With r2SCAN, we obtain for CuMg14ZnO16 [#47] an electron effective mass m* of 3.60 mₑ.